Simulation summary

According to PBE, a sheet of MnFeP2Te6 (remark: doubtful: the cell and its end members may not have kept one structure) has an energy of mixing from FePTe3 and MnPTe3 as such sheets of 3.645 meV/atom.